Simulation summary

B1WC gives Li2TeS (Cm) a computed band gap of 1.47 eV.
DD-r²SCANH predicts that Hg2Zn4S3Se3 (P3m1) (+2% uniaxial strain along [0001]) has a computed band gap of 1.65 eV.
TASK gives Cs2LiTlCl6 (Fm-3m) a computed band gap of 2.61 eV.
optB88-vdW predicts that YZn2Al (R-3m) has a computed band gap of 0.00 eV.
HSE06 predicts that CrGa2S4 (P-3m1) (-0.75% biaxial strain in the (0001) plane) has a computed band gap of 0.00 eV.
ωB97X gives AgSnF3 (P1) a computed band gap of 7.40 eV.
PBEsol predicts that Na2AgCl3 (Immm) (+1% biaxial strain in the (001) plane) has a computed band gap of 2.35 eV.
DD-r²SCANH gives TlAuI2 (C2/m) (+0.5% uniaxial strain along [001]) a computed band gap of 3.04 eV.